Calculated properties

* W vacancy on Si-terminated C11b WSi₂(112), surface atoms repositioned to the most stable arrangement identified in the cell of the ideal termination: r2SCAN + transition-state theory with r2SCAN vibrations (remark: this method missed its lab check on pure metals' adatoms; its lowest form is Si vacancy plus W vacancy plus Si adatom; a lower path may exist; may depend on the cell's size; this form of the face wouldn't be stable in equilibrium; may not be converged with the cell's size) log₁₀ δD (surface mass transport, cm³/s, 100 °C, along [11-1], stoichiometric) -86.4, log₁₀ δD (surface mass transport, cm³/s, 300 °C, along [11-1], stoichiometric) -58.8, log₁₀ δD (surface mass transport, cm³/s, 400 °C, along [11-1], stoichiometric) -51.2